DFT results

With HSE, we obtain for Al2PCl (space group P3m1) a theoretical direct gap Eg,dir of 1.523 eV. With GGA-PBE, we obtain for Sn4Ge2SeTe5 (space group P3m1) an a-axis lattice constant of 4.368 Å, a unit-cell parameter c of 22.16 Å, a ρ of 6.063 g/cm³, a mean nearest-neighbour distance of 2.975 Å, a minimum first-shell distance around Sn of 2.899 Å and a longest Sn bond length in the first coordination shell of 3.370 Å. Calculations on Zn5Se2Te3 (space group R3m) with GGA-PBE yield a theoretical electronic band gap of 0.5 eV. With GGA-PBEsol, we obtain for AlGaPAs (space group Pmc21) (at 1 GPa) a lowest ω_opt(Γ) (< 0 if imaginary) of 66.81 1/cm.